crystal & case & theory & remark & result \\
\hline
amorphous Ti0.8Y0.2O1.63N0.18 on 4H-SiC & - & r2SCAN with hybrid band edges & a learned potential made the glass & hole barrier from the semiconductor into the insulator 1.326 eV \\
GST (0001) with an yttrium oxyfluoride (0001) overlayer & - & r2SCAN+rVV10 with HSE06 band edges & - & hole barrier from the film into the substrate -2.98 eV; electron barrier from the substrate into the film 3.35 eV \\
PtTeSe on WSSe & - & r2SCAN+rVV10 with HSE06 band edges & - & electron barrier from the bottom layer into the top layer -1.120 eV \\
F-43m AlAs(110) on F-43m CdS(110) & - & HSE06 hybrid DFT & - & hole barrier from the film into the substrate 0.97 eV \\
lutetium oxide (110) with a calcium titanate (100) overlayer & - & r2SCAN+rVV10 with HSE06 band edges & - & hole barrier from the film into the substrate -1.24 eV; electron barrier from the substrate into the film -3.03 eV \\
K0.5Ag0.5NbO3/KTa0.5Nb0.5O3 on K0.5Ag0.5NbO3(001) & - & a dielectric-dependent hybrid + SOC & this method failed a lab check: barrier for electrons & electron barrier from the first layer into the second layer 0.221 eV \\
lead sulfide (100) with a silver sulfate (001) overlayer & - & r2SCAN+rVV10 with HSE06 band edges & - & hole barrier from the film into the substrate -1.48 eV \\
Cu(111) on TiO2(100) (rutile structure) & - & r2SCAN+rVV10 & - & interlayer distance at the interface 1.90 Å \\
tin (101)/1L bismuth selenide contact & - & r2SCAN+rVV10 with HSE06 band edges & this method failed a lab check: a barrier's change between two contacts, against spectra & p-SBH 1.708 eV \\
molybdenum disilicide (110)/1L tin monoxide contact & - & r2SCAN+rVV10 with HSE06 band edges & the sheet didn't stay whole; this method failed a lab check: a barrier's change between two contacts, against spectra & n-SBH 1.645 eV; p-SBH 2.344 eV \\
Ga3Be gate on a-Al2O3 & - & r2SCAN with HSE06 band edges & a learned potential made the glass; doubtful & p-SBH 4.413 eV \\
C54-TiSi2(311)/Si(111) interface with Se substituted for Si & 1.3×10¹⁴ per cm² & HSE06 hybrid DFT & an idealized interface; the same calculation in r2SCAN failed its lab check & Schottky barrier height change for electrons relative to the clean interface -0.02 eV \\